## InTe2Se (P21/m)
r²SCAN+rVV10 results
first-neighbor distance r(In–Se): 2.66 Å
first-neighbor distance r(In–Te): 2.86 Å
dNN(Te–Te): 3.08 Å

## BaB₆ (#221)
DFT (r2SCAN) results
dNN(B–B): 1.76 Å
first-neighbor distance r(Ba–B): 3.14 Å